Relaxed structures from a DFT study of Fe on Si's site at the Si core of the basal 30° Shockley partial in SiC (P63mc)

They can include metastable forms and reference structures, such as a clean host or a free molecule. Learned potentials proposed many of the starting structures, and made any amorphous part.

The defect in the dipole's cell (C448FeSi447, net moment 4 μB), relaxed in r2SCAN:
896
Lattice="19.1785 -20.1684 -0.681 18.2296 20.1684 0.7312 0 0 12.3107" pbc="T T T"
C 20.709 -0.312 0.023
Si 11.869 0.265 0.049
Si 17.145 0.311 0.037
Si 20.818 -2.201 0.142
C 15.395 -0.33 0.091
C 17.272 -17.957 0.185
Si 20.836 -17.333 0.19
C 20.888 -15.442 0.245
C 20.897 -5.354 0.246
Si 19.105 -4.729 0.233
C 19.052 -2.834 0.164
C 24.43 -2.815 0.199
Si 15.491 -2.219 0.197
Si 26.215 -2.149 0.226
C 15.554 -15.434 0.279
Si 19.114 -14.809 0.255
C 19.141 -12.913 0.288
C 24.502 -12.928 0.313
Si 15.586 -12.287 0.322
Si 20.926 -12.29 0.289
C 15.593 -10.403 0.324
C 20.932 -10.399 0.302
Si 17.369 -9.772 0.301
Si 22.714 -9.764 0.324
C 17.362 -7.879 0.285
C 22.706 -7.863 0.319
Si 15.583 -7.26 0.299
Si 20.918 -7.245 0.286
C 15.562 -5.375 0.273
Si 13.782 -4.756 0.313
Si 24.47 -4.704 0.284
C 13.742 -2.863 0.278
Si 10.25 -2.318 0.338
C 13.807 -12.902 0.362
C 10.257 -10.39 0.427
C 26.288 -10.405 0.384
Si 12.037 -9.773 0.375
Si 28.071 -9.77 0.449
C 12.033 -7.892 0.356
Si 10.253 -7.285 0.418
Si 26.284 -7.215 0.392
C 10.249 -5.413 0.422
C 26.279 -5.305 0.361
C 28.066 -7.859 0.475
Si 8.479 -4.785 0.495
Si 29.891 -4.703 0.539
C 8.486 -2.906 0.535
C 31.671 -5.352 0.591
C 29.935 -2.81 0.598
Si 4.998 -2.222 0.648
Si 8.667 0.247 0.591
C 3.219 -2.845 0.663
Si 31.747 -2.191 0.679
C 5.074 -0.328 0.747
C 31.879 -0.296 0.827
Si 3.325 0.312 0.774
Si 35.422 0.321 0.829
Si 30.136 0.353 0.852
C 3.426 2.202 0.87
Si 7.051 2.787 0.936
C 8.848 2.114 0.989
C 30.214 2.248 1.012
Si 33.742 2.846 0.952
C 7.09 4.684 0.994
Si 5.304 5.337 0.962
Si 7.112 7.859 1.04
Si 28.491 2.97 1.127
Si 10.698 5.296 1.122
Si 32.019 5.377 1.063
C 10.69 7.211 1.123
C 28.493 4.83 1.17
Si 26.71 5.423 1.244
C 26.709 7.3 1.235
Si 12.473 7.852 1.206
Si 28.488 7.906 1.173
C 12.465 9.753 1.215
Si 24.926 10.4 1.229
C 24.928 12.281 1.223
Si 12.472 12.922 1.244
C 24.984 2.259 1.328
C 12.498 4.683 1.26
C 23.178 4.758 1.329
Si 16.077 5.35 1.33
Si 21.401 5.375 1.348
C 16.052 7.246 1.285
C 21.382 7.267 1.313
Si 17.827 7.876 1.306
Si 23.152 7.899 1.287
C 17.818 9.766 1.293
C 23.149 9.778 1.268
Si 14.248 10.389 1.261
Si 19.596 10.4 1.293
C 14.253 12.29 1.279
C 19.603 12.293 1.299
Si 17.827 12.915 1.307
Si 23.158 12.909 1.27
C 17.852 14.805 1.336
C 23.173 14.792 1.3
Si 16.08 15.438 1.334
Si 21.409 15.431 1.335
C 14.341 2.189 1.426
C 19.705 2.216 1.437
Si 12.524 2.786 1.356
Si 17.917 2.837 1.433
Si 23.215 2.871 1.383
C 17.865 4.726 1.363
C 16.131 17.334 1.393
Si 17.922 17.964 1.412
Si 19.805 0.32 1.546
Si 25.044 0.363 1.477
C 18.004 19.859 1.49
C 18.058 -0.322 1.582
C 23.323 -0.299 1.562
Si 14.452 0.298 1.604
C 19.932 -17.959 1.715
Si 18.168 -17.328 1.732
C 16.393 -2.846 1.735
C 21.727 -2.825 1.705
Si 18.15 -2.211 1.691
Si 23.497 -2.186 1.7
C 12.663 -0.352 1.696
C 18.217 -15.439 1.788
Si 16.448 -14.804 1.818
Si 21.793 -14.815 1.794
C 21.819 -12.916 1.826
Si 18.253 -12.289 1.832
Si 23.607 -12.295 1.849
C 18.26 -10.401 1.839
Si 20.039 -9.768 1.838
C 14.695 -7.88 1.847
C 20.031 -7.872 1.826
Si 18.248 -7.253 1.818
C 18.225 -5.365 1.783
C 23.579 -5.34 1.825
Si 16.441 -4.739 1.795
Si 21.78 -4.72 1.78
C 27.195 -2.739 1.832
Si 12.828 -2.234 1.809
C 16.472 -12.912 1.851
Si 12.925 -12.273 1.912
C 12.928 -10.396 1.905
C 23.61 -10.398 1.869
Si 14.703 -9.77 1.866
Si 25.394 -9.762 1.913
C 25.387 -7.851 1.921
Si 12.913 -7.266 1.883
Si 23.596 -7.234 1.864
C 12.894 -5.379 1.868
Si 11.114 -4.758 1.944
Si 27.185 -4.666 1.909
Si 9.364 -9.773 1.975
C 9.362 -7.898 1.962
Si 7.589 -7.276 2.022
Si 28.964 -7.228 2.032
C 7.597 -5.4 2.045
C 28.972 -5.323 2.047
C 11.067 -2.832 1.951
Si 5.838 -4.75 2.104
Si 7.665 -2.259 2.116
Si 29.03 -2.168 2.121
Si 32.579 -4.722 2.152
C 5.876 -2.856 2.162
C 32.63 -2.825 2.217
Si 2.347 -2.209 2.212
C 7.827 -0.367 2.195
Si 34.43 -2.201 2.258
C 2.42 -0.314 2.29
Si 0.668 0.319 2.31
Si 6.026 0.287 2.275
C 29.207 -0.279 2.384
C 34.519 -0.305 2.356
Si 32.76 0.332 2.384
Si 27.573 0.543 2.394
C 6.126 2.174 2.443
Si 4.345 2.819 2.427
C 32.848 2.221 2.486
C 4.395 4.713 2.485
Si 9.781 2.727 2.62
Si 31.097 2.865 2.551
C 9.792 4.645 2.625
C 31.128 4.753 2.609
Si 8.001 5.309 2.558
C 8.008 7.22 2.584
C 27.602 2.35 2.687
Si 29.372 5.421 2.693
C 29.378 7.298 2.705
Si 9.793 7.848 2.652
C 9.787 9.754 2.679
Si 11.569 10.391 2.744
Si 25.835 2.924 2.832
C 25.825 4.793 2.803
Si 13.396 5.329 2.801
C 13.375 7.23 2.76
C 24.042 7.284 2.824
Si 15.154 7.866 2.811
Si 20.492 7.886 2.849
Si 25.817 7.905 2.779
C 15.144 9.759 2.806
C 20.485 9.771 2.831
C 25.815 9.778 2.76
Si 16.925 10.394 2.829
Si 22.261 10.404 2.811
C 11.569 12.299 2.769
C 16.931 12.291 2.841
C 22.267 12.291 2.811
Si 15.152 12.915 2.828
Si 20.495 12.915 2.838
C 11.607 2.135 2.898
C 22.351 2.231 2.944
C 15.191 4.713 2.87
C 20.525 4.737 2.9
Si 18.744 5.362 2.894
Si 24.051 5.4 2.85
C 18.72 7.256 2.852
C 15.176 14.808 2.857
C 20.516 14.802 2.868
Si 18.748 15.436 2.884
C 18.795 17.33 2.94
C 26.035 -0.254 3.031
C 17.038 2.206 2.982
Si 15.239 2.824 2.954
Si 20.573 2.849 2.962
C 15.404 -0.334 3.136
C 20.691 -0.312 3.109
Si 17.15 0.31 3.096
Si 22.432 0.336 3.071
C 19.048 -2.835 3.245
Si 20.812 -2.2 3.222
C 17.271 -17.956 3.261
Si 20.838 -17.333 3.266
C 20.889 -15.442 3.322
Si 19.115 -14.809 3.332
C 15.563 -5.376 3.348
C 20.894 -5.355 3.326
Si 19.103 -4.73 3.312
C 13.743 -2.867 3.334
C 24.442 -2.792 3.274
Si 15.492 -2.223 3.262
Si 26.228 -2.134 3.298
Si 11.793 0.254 3.297
C 15.555 -15.433 3.356
C 13.808 -12.902 3.439
C 19.142 -12.913 3.365
C 24.5 -12.924 3.39
Si 15.586 -12.287 3.398
Si 20.926 -12.29 3.367
C 15.593 -10.403 3.398
C 20.932 -10.399 3.38
Si 17.37 -9.772 3.378
Si 22.714 -9.765 3.402
C 12.033 -7.892 3.434
C 17.362 -7.879 3.362
C 22.705 -7.865 3.398
Si 15.583 -7.261 3.377
Si 20.918 -7.246 3.364
C 26.279 -5.306 3.44
Si 13.783 -4.758 3.385
Si 24.475 -4.696 3.361
C 10.256 -10.388 3.505
C 26.288 -10.405 3.462
Si 12.037 -9.773 3.451
Si 28.071 -9.77 3.527
Si 10.252 -7.286 3.486
Si 26.283 -7.216 3.47
C 10.248 -5.416 3.492
C 28.066 -7.858 3.553
Si 8.476 -4.79 3.584
Si 29.889 -4.697 3.617
C 8.474 -2.917 3.646
Si 10.229 -2.317 3.598
C 31.668 -5.348 3.668
C 3.22 -2.844 3.734
C 29.925 -2.793 3.676
Si 5 -2.221 3.717
Si 31.741 -2.187 3.758
C 5.083 -0.327 3.79
Si 3.33 0.312 3.83
Si 8.594 0.262 3.841
C 31.835 -0.291 3.904
Si 35.422 0.322 3.904
C 3.429 2.202 3.945
Si 30.078 0.364 3.976
Si 7.036 2.802 4.021
Si 33.742 2.848 4.028
Si 5.3 5.342 4.041
C 8.812 2.138 4.085
C 30.198 2.244 4.092
C 7.082 4.694 4.074
Si 32.021 5.377 4.14
Si 7.111 7.859 4.117
C 10.219 -0.507 4.161
Si 28.468 2.922 4.224
C 28.481 4.796 4.239
Si 10.7 5.296 4.197
C 10.691 7.211 4.2
C 12.503 4.688 4.331
Si 26.709 5.417 4.323
C 26.709 7.295 4.312
Si 12.473 7.852 4.283
Si 28.487 7.908 4.25
C 12.465 9.753 4.293
C 23.149 9.777 4.345
Si 14.248 10.39 4.338
Si 24.926 10.401 4.306
C 24.929 12.282 4.3
Si 12.47 12.924 4.322
Si 23.158 12.909 4.345
C 24.993 2.263 4.403
Si 12.538 2.796 4.428
C 17.864 4.725 4.441
C 23.18 4.755 4.406
Si 16.076 5.348 4.409
Si 21.403 5.374 4.425
C 16.052 7.245 4.363
C 21.383 7.266 4.39
Si 17.827 7.876 4.384
Si 23.153 7.898 4.365
C 17.817 9.765 4.37
Si 19.596 10.399 4.371
C 14.251 12.292 4.357
C 19.603 12.293 4.377
Si 17.827 12.915 4.384
C 17.852 14.805 4.414
C 23.174 14.793 4.373
Si 16.08 15.438 4.411
Si 21.41 15.432 4.41
Si 25.099 0.372 4.534
C 14.358 2.191 4.498
C 19.702 2.215 4.517
Si 17.914 2.835 4.512
Si 23.219 2.868 4.459
C 16.132 17.333 4.469
Si 17.922 17.964 4.489
C 23.356 -0.29 4.609
Si 19.793 0.32 4.628
C 18.003 19.859 4.567
C 18.039 -0.321 4.665
Si 14.538 0.297 4.667
C 19.935 -17.96 4.791
Si 18.17 -17.329 4.808
C 16.382 -2.843 4.815
C 21.731 -2.821 4.779
Si 18.142 -2.21 4.77
Si 23.502 -2.177 4.775
C 12.848 -0.367 4.753
C 18.218 -15.439 4.865
Si 16.449 -14.804 4.895
Si 21.79 -14.811 4.872
C 16.472 -12.91 4.928
C 21.818 -12.914 4.904
Si 18.253 -12.289 4.909
Si 23.606 -12.295 4.928
C 18.26 -10.401 4.916
C 23.61 -10.398 4.947
Si 14.707 -9.777 4.943
Si 20.038 -9.768 4.916
C 14.705 -7.893 4.925
C 20.029 -7.872 4.904
Si 18.246 -7.253 4.896
Si 23.597 -7.233 4.94
C 12.928 -5.418 4.945
C 18.222 -5.364 4.862
C 23.58 -5.337 4.899
Si 16.436 -4.738 4.873
Si 21.782 -4.718 4.857
C 27.192 -2.734 4.907
Si 12.874 -2.261 4.883
Si 12.925 -12.274 4.987
C 12.928 -10.396 4.982
Si 25.393 -9.762 4.992
C 9.364 -7.89 5.04
C 25.387 -7.85 4.999
Si 12.93 -7.286 4.961
Si 11.154 -4.838 5.018
Si 27.186 -4.662 4.986
C 11.168 -3.008 5.021
Si 9.365 -9.769 5.053
Si 7.588 -7.277 5.101
Si 28.964 -7.226 5.108
C 7.59 -5.405 5.125
C 28.972 -5.32 5.124
Si 5.828 -4.756 5.183
Si 32.581 -4.722 5.229
C 5.843 -2.869 5.241
Si 7.602 -2.251 5.198
Si 29.018 -2.148 5.214
C 32.633 -2.825 5.289
Si 2.355 -2.209 5.289
Si 34.431 -2.201 5.332
C 7.615 -0.358 5.295
C 2.439 -0.313 5.365
C 34.52 -0.305 5.424
Si 0.677 0.318 5.385
Si 5.929 0.303 5.367
Si 32.765 0.333 5.449
C 29.151 -0.258 5.493
C 6.101 2.188 5.523
Si 4.334 2.831 5.507
C 32.846 2.222 5.558
Si 31.095 2.866 5.628
C 4.389 4.72 5.563
Si 8.003 5.309 5.635
Si 9.8 2.74 5.687
C 9.797 4.652 5.702
C 31.127 4.753 5.683
C 8.008 7.221 5.662
Si 9.793 7.848 5.73
C 27.588 2.371 5.778
Si 29.371 5.418 5.759
C 13.374 7.228 5.839
C 29.377 7.295 5.775
C 9.787 9.753 5.756
C 25.816 9.78 5.837
Si 11.569 10.392 5.822
C 11.569 12.3 5.847
C 10.245 -0.515 5.9
Si 25.835 2.93 5.911
C 25.821 4.799 5.883
Si 13.393 5.325 5.882
Si 24.05 5.402 5.929
C 18.721 7.255 5.93
C 24.042 7.285 5.902
Si 15.153 7.865 5.889
Si 20.494 7.885 5.927
Si 25.818 7.905 5.857
C 15.143 9.758 5.884
C 20.486 9.771 5.909
Si 16.925 10.394 5.906
Si 22.262 10.403 5.888
C 16.931 12.291 5.918
C 22.268 12.292 5.889
Si 15.152 12.915 5.905
Si 20.495 12.916 5.916
C 15.177 14.807 5.934
C 20.518 14.803 5.945
C 11.638 2.154 5.957
C 22.36 2.23 6.021
Si 15.236 2.823 6.035
Si 20.578 2.847 6.04
C 15.19 4.712 5.951
C 20.528 4.736 5.977
Si 18.746 5.361 5.972
Si 18.75 15.437 5.962
C 18.799 17.331 6.017
C 25.945 -0.286 6.073
Si 22.457 0.335 6.136
Si 27.586 0.553 6.149
C 17.035 2.206 6.064
C 15.396 -0.33 6.248
C 20.708 -0.312 6.18
Si 11.869 0.265 6.204
Si 17.146 0.311 6.195
C 17.272 -17.956 6.335
Si 20.836 -17.332 6.345
C 19.051 -2.834 6.32
Si 20.817 -2.2 6.298
C 15.554 -15.432 6.432
C 20.888 -15.442 6.4
Si 19.114 -14.809 6.41
C 19.142 -12.913 6.443
Si 20.926 -12.29 6.445
C 17.362 -7.879 6.441
Si 20.918 -7.245 6.442
C 15.562 -5.375 6.429
C 20.896 -5.354 6.402
Si 19.105 -4.729 6.389
Si 24.472 -4.699 6.439
C 13.742 -2.863 6.433
C 24.43 -2.802 6.351
Si 15.491 -2.219 6.352
Si 26.207 -2.141 6.367
C 13.807 -12.901 6.515
C 24.502 -12.928 6.468
Si 15.586 -12.287 6.476
C 15.593 -10.403 6.479
C 20.932 -10.399 6.458
C 26.288 -10.405 6.539
Si 12.037 -9.773 6.53
Si 17.369 -9.772 6.457
Si 22.714 -9.764 6.479
C 12.033 -7.892 6.512
C 22.705 -7.862 6.475
Si 15.582 -7.26 6.455
Si 26.284 -7.214 6.548
C 26.279 -5.301 6.517
Si 13.782 -4.756 6.468
Si 10.25 -2.318 6.493
C 10.257 -10.39 6.581
Si 28.071 -9.77 6.605
C 28.066 -7.857 6.629
Si 10.253 -7.285 6.573
C 10.249 -5.413 6.577
C 31.672 -5.35 6.745
Si 8.479 -4.785 6.651
Si 29.894 -4.699 6.692
C 8.486 -2.906 6.69
C 29.939 -2.801 6.746
Si 8.667 0.247 6.747
C 3.219 -2.845 6.818
Si 4.998 -2.222 6.804
Si 31.754 -2.191 6.833
C 5.074 -0.328 6.902
Si 3.325 0.312 6.929
C 31.883 -0.296 6.972
Si 30.147 0.347 7.045
Si 35.424 0.322 6.977
C 3.426 2.202 7.025
C 8.848 2.114 7.144
Si 7.05 2.787 7.092
Si 33.742 2.848 7.103
C 7.09 4.684 7.15
Si 5.304 5.337 7.118
C 30.205 2.245 7.168
Si 32.019 5.377 7.217
Si 7.112 7.859 7.195
Si 28.483 2.973 7.297
C 28.492 4.828 7.316
Si 10.698 5.296 7.277
C 10.69 7.211 7.279
Si 28.488 7.906 7.326
C 12.498 4.683 7.415
Si 26.711 5.421 7.401
C 16.053 7.246 7.44
C 26.709 7.298 7.39
Si 12.473 7.852 7.361
Si 23.154 7.897 7.443
C 12.465 9.753 7.37
C 17.818 9.765 7.448
C 23.149 9.777 7.423
Si 14.248 10.39 7.416
Si 19.596 10.399 7.448
Si 24.926 10.4 7.384
C 14.253 12.291 7.435
C 24.928 12.281 7.379
Si 12.472 12.923 7.4
Si 23.158 12.909 7.425
C 25.001 2.253 7.485
Si 12.524 2.786 7.511
Si 23.226 2.865 7.54
C 17.866 4.726 7.518
C 23.183 4.753 7.485
Si 16.078 5.349 7.486
Si 21.405 5.373 7.504
C 21.384 7.265 7.468
Si 17.828 7.876 7.461
C 19.603 12.293 7.454
Si 17.827 12.915 7.462
C 17.852 14.805 7.491
C 23.173 14.792 7.455
Si 16.08 15.438 7.488
Si 21.409 15.431 7.49
C 16.132 17.334 7.544
Si 25.079 0.354 7.623
C 14.341 2.189 7.582
C 19.708 2.215 7.594
Si 17.919 2.837 7.589
Si 17.922 17.964 7.565
C 18.005 19.859 7.64
C 18.062 -0.322 7.74
C 23.348 -0.298 7.704
Si 19.811 0.321 7.704
Si 18.151 -2.21 7.848
Si 14.452 0.298 7.76
C 19.932 -17.959 7.869
Si 18.168 -17.329 7.886
C 18.216 -15.439 7.943
Si 21.793 -14.815 7.949
C 18.225 -5.365 7.939
Si 21.782 -4.719 7.936
C 16.394 -2.846 7.891
C 21.731 -2.823 7.859
Si 23.503 -2.184 7.858
C 12.663 -0.352 7.852
Si 16.447 -14.804 7.972
C 16.472 -12.912 8.006
C 21.819 -12.917 7.982
Si 18.252 -12.29 7.987
Si 23.607 -12.295 8.005
C 18.26 -10.401 7.994
C 23.61 -10.398 8.024
Si 14.703 -9.77 8.021
Si 20.039 -9.768 7.994
C 14.695 -7.88 8.003
C 20.03 -7.872 7.982
Si 12.913 -7.266 8.039
Si 18.248 -7.253 7.973
Si 23.597 -7.232 8.019
C 12.894 -5.379 8.024
C 23.581 -5.336 7.98
Si 16.441 -4.739 7.95
C 27.208 -2.721 7.98
Si 12.828 -2.234 7.965
Si 12.926 -12.272 8.066
C 12.929 -10.395 8.06
Si 9.364 -9.774 8.13
Si 25.394 -9.762 8.069
C 9.362 -7.898 8.117
C 25.387 -7.85 8.076
Si 11.114 -4.758 8.1
Si 27.191 -4.656 8.062
C 11.067 -2.832 8.107
Si 7.589 -7.276 8.178
Si 28.965 -7.226 8.186
C 7.597 -5.4 8.2
C 28.975 -5.322 8.2
Si 5.838 -4.75 8.259
Si 32.582 -4.723 8.308
C 5.875 -2.856 8.317
Si 7.665 -2.259 8.272
Si 29.058 -2.162 8.291
C 32.636 -2.826 8.369
Si 2.347 -2.208 8.367
Si 34.434 -2.2 8.41
C 7.826 -0.367 8.35
C 2.419 -0.314 8.444
Si 6.025 0.287 8.431
C 34.535 -0.306 8.503
Si 0.667 0.319 8.464
Si 32.782 0.332 8.532
Si 27.651 0.55 8.522
C 29.292 -0.295 8.588
C 6.126 2.174 8.598
C 32.853 2.223 8.635
Si 4.344 2.819 8.582
C 4.395 4.713 8.64
Si 31.101 2.866 8.709
Si 8.001 5.308 8.713
C 8.008 7.221 8.739
Si 9.781 2.727 8.775
C 9.792 4.645 8.78
C 31.129 4.755 8.76
Si 29.375 5.425 8.844
Si 9.793 7.848 8.807
C 9.787 9.754 8.833
C 27.629 2.372 8.863
C 13.375 7.23 8.916
C 29.379 7.301 8.855
Si 25.818 7.904 8.935
C 25.815 9.778 8.915
Si 11.569 10.391 8.899
C 11.569 12.299 8.924
Si 25.859 2.919 8.993
C 15.191 4.713 9.025
C 25.83 4.791 8.96
Si 13.396 5.329 8.956
Si 18.746 5.361 9.05
Si 24.056 5.397 9.007
C 18.721 7.255 9.008
C 24.044 7.283 8.98
Si 15.154 7.866 8.966
Si 20.493 7.885 9.004
C 15.144 9.758 8.961
C 20.485 9.771 8.986
Si 16.925 10.394 8.984
Si 22.262 10.403 8.966
C 16.932 12.291 8.996
C 22.267 12.291 8.966
Si 15.153 12.915 8.983
Si 20.495 12.915 8.994
C 15.179 14.807 9.012
C 20.516 14.802 9.023
Si 18.748 15.436 9.039
C 11.607 2.135 9.053
C 17.038 2.206 9.137
C 22.361 2.23 9.1
Si 15.239 2.824 9.109
Si 20.579 2.847 9.118
C 20.528 4.736 9.055
C 18.794 17.33 9.095
C 26.07 -0.245 9.182
Si 22.459 0.336 9.225
C 15.405 -0.334 9.291
C 20.709 -0.311 9.265
Si 17.151 0.31 9.251
C 17.273 -17.957 9.415
Si 20.836 -17.333 9.421
C 19.052 -2.833 9.401
C 24.451 -2.788 9.428
Si 15.492 -2.222 9.417
Si 20.818 -2.2 9.379
C 15.554 -15.433 9.511
C 20.888 -15.443 9.478
Si 19.114 -14.809 9.487
C 19.141 -12.914 9.52
C 24.5 -12.925 9.545
Si 20.926 -12.29 9.522
C 20.932 -10.399 9.535
Si 17.37 -9.772 9.534
C 17.362 -7.879 9.517
Si 15.583 -7.261 9.532
Si 20.918 -7.245 9.52
C 15.563 -5.376 9.503
C 20.896 -5.354 9.481
Si 13.783 -4.758 9.541
Si 19.105 -4.729 9.467
Si 24.48 -4.692 9.516
C 13.743 -2.867 9.49
Si 26.243 -2.122 9.453
Si 11.792 0.254 9.453
C 13.807 -12.901 9.593
Si 15.586 -12.287 9.553
C 15.593 -10.403 9.554
C 26.288 -10.405 9.617
Si 12.037 -9.773 9.606
Si 22.714 -9.765 9.557
C 12.033 -7.892 9.589
C 22.705 -7.865 9.552
Si 10.253 -7.287 9.641
Si 26.285 -7.213 9.625
C 10.248 -5.416 9.648
C 26.283 -5.301 9.593
C 10.257 -10.388 9.66
Si 28.071 -9.77 9.682
C 28.067 -7.858 9.707
Si 8.476 -4.79 9.74
C 31.674 -5.354 9.824
Si 29.896 -4.706 9.772
C 8.474 -2.917 9.801
C 29.944 -2.818 9.829
Si 10.229 -2.317 9.754
C 3.219 -2.844 9.889
Si 4.999 -2.221 9.873
Si 31.755 -2.186 9.914
C 5.082 -0.327 9.945
Si 3.329 0.312 9.986
Si 8.594 0.262 9.996
C 31.901 -0.293 10.052
Si 30.151 0.347 10.128
Si 35.426 0.321 10.06
C 3.428 2.202 10.1
C 8.812 2.138 10.241
C 30.223 2.244 10.247
Si 7.036 2.802 10.177
Si 33.743 2.846 10.182
C 7.082 4.694 10.229
Si 5.3 5.342 10.196
C 10.218 -0.507 10.316
Si 32.02 5.377 10.295
Si 7.111 7.859 10.272
Si 28.493 2.936 10.385
C 28.495 4.815 10.391
Si 10.7 5.296 10.352
C 10.691 7.211 10.355
Si 12.473 7.852 10.438
Si 28.488 7.907 10.405
C 12.465 9.752 10.448
C 12.503 4.688 10.486
Si 26.716 5.416 10.48
C 16.052 7.245 10.518
C 21.384 7.266 10.545
C 26.71 7.297 10.467
Si 17.827 7.876 10.539
Si 23.153 7.899 10.52
C 17.817 9.765 10.526
C 23.149 9.778 10.499
Si 14.249 10.389 10.493
Si 19.596 10.399 10.526
Si 24.926 10.401 10.461
C 14.254 12.289 10.512
C 19.603 12.293 10.532
C 24.929 12.282 10.455
Si 12.473 12.921 10.478
Si 17.827 12.915 10.54
Si 23.158 12.909 10.5
C 23.174 14.793 10.528
C 25.005 2.267 10.563
Si 12.537 2.796 10.583
Si 23.228 2.868 10.616
C 17.864 4.725 10.596
C 23.182 4.755 10.562
Si 16.076 5.348 10.564
Si 21.405 5.374 10.581
C 17.852 14.805 10.569
Si 16.08 15.438 10.567
Si 21.409 15.432 10.565
C 16.132 17.334 10.625
Si 17.922 17.964 10.645
Si 25.142 0.381 10.706
C 14.357 2.191 10.653
C 19.704 2.215 10.671
Si 17.915 2.835 10.667
C 18.005 19.859 10.723
C 18.043 -0.32 10.818
C 23.385 -0.29 10.775
Si 14.537 0.297 10.822
Si 19.799 0.32 10.782
C 19.935 -17.96 10.948
C 21.738 -2.82 10.934
Si 18.144 -2.209 10.925
Si 23.514 -2.18 10.934
C 12.848 -0.367 10.908
Si 18.169 -17.33 10.965
C 18.217 -15.44 11.021
Si 21.79 -14.812 11.028
C 18.222 -5.364 11.017
Si 16.436 -4.737 11.029
Si 21.785 -4.718 11.012
C 16.384 -2.842 10.97
Si 12.874 -2.261 11.038
Si 16.447 -14.805 11.051
C 16.471 -12.911 11.084
C 21.817 -12.914 11.059
Si 12.925 -12.273 11.144
Si 18.252 -12.29 11.065
Si 23.606 -12.295 11.083
C 12.929 -10.395 11.138
C 18.259 -10.401 11.072
C 23.61 -10.398 11.102
Si 14.708 -9.776 11.099
Si 20.038 -9.769 11.071
Si 25.394 -9.762 11.146
C 14.706 -7.893 11.08
C 20.029 -7.872 11.059
Si 12.93 -7.286 11.116
Si 18.246 -7.253 11.051
Si 23.598 -7.234 11.093
C 12.928 -5.418 11.101
C 23.582 -5.34 11.052
Si 27.189 -4.657 11.14
C 27.202 -2.729 11.064
Si 9.366 -9.77 11.208
C 9.365 -7.89 11.196
C 25.388 -7.85 11.153
Si 11.154 -4.838 11.174
C 11.167 -3.008 11.176
Si 7.588 -7.277 11.257
Si 28.965 -7.227 11.264
C 7.59 -5.405 11.28
C 28.973 -5.324 11.279
Si 5.828 -4.756 11.338
Si 32.581 -4.724 11.385
C 5.843 -2.87 11.397
C 32.635 -2.827 11.449
Si 7.602 -2.251 11.354
Si 2.354 -2.209 11.445
Si 29.048 -2.145 11.357
Si 34.433 -2.201 11.491
C 7.615 -0.358 11.45
C 2.438 -0.313 11.521
Si 0.676 0.317 11.543
Si 5.929 0.303 11.522
C 29.294 -0.311 11.603
C 34.532 -0.307 11.588
Si 32.779 0.329 11.61
C 6.101 2.188 11.678
C 32.855 2.221 11.718
Si 4.334 2.831 11.662
C 4.388 4.72 11.718
Si 9.8 2.74 11.842
Si 31.105 2.867 11.781
C 31.13 4.755 11.84
Si 8.003 5.309 11.79
C 8.008 7.221 11.817
C 27.608 2.446 11.935
C 9.797 4.652 11.857
Si 29.373 5.422 11.917
C 29.378 7.298 11.934
Si 9.793 7.848 11.885
C 9.787 9.753 11.911
C 25.816 4.808 12.04
Si 13.393 5.325 12.037
C 13.374 7.228 11.995
Si 15.154 7.865 12.045
Si 25.817 7.905 12.012
C 15.143 9.758 12.039
C 25.816 9.78 11.992
Si 11.569 10.391 11.977
Si 22.262 10.404 12.043
C 11.569 12.298 12.002
C 22.268 12.293 12.044
C 10.244 -0.515 12.055
Fe 27.61 0.526 12.132
C 11.638 2.154 12.113
Si 25.85 2.934 12.071
C 15.19 4.712 12.106
C 20.527 4.736 12.132
Si 18.746 5.361 12.126
Si 24.049 5.406 12.084
C 18.721 7.255 12.085
C 24.04 7.289 12.058
Si 20.493 7.886 12.081
C 20.486 9.771 12.064
Si 16.925 10.394 12.062
C 16.931 12.291 12.074
Si 15.152 12.915 12.061
Si 20.495 12.916 12.071
C 15.178 14.807 12.09
C 20.518 14.803 12.101
Si 18.749 15.437 12.117
C 17.035 2.206 12.218
C 22.358 2.23 12.174
Si 15.236 2.823 12.19
Si 20.577 2.847 12.193
C 18.798 17.331 12.174
C 25.913 -0.315 12.323
Si 22.459 0.336 12.293
